When a nearest-neighbor F_O–Ca_Hf pair in monoclinic HfO2 (charge 0, spin 1/2, on the O site with 3 Hf at a mean 2.08 Å, about C1 symmetry, nucleus: Hf with 7 O at 1.98 to 2.30 Å, 2.12 Å from the atom with the most spin) is calculated with PBEsol on HSE06 geometries (remark: this charge is never the stable one; the isotropic part lacks core polarization), the ¹⁷⁷Hf isotropic hyperfine parameter a_iso is -14.7 MHz and the ¹⁷⁷Hf dipolar HFC A_dip (A∥ = A_iso + 2A_dip) is 2.41 MHz.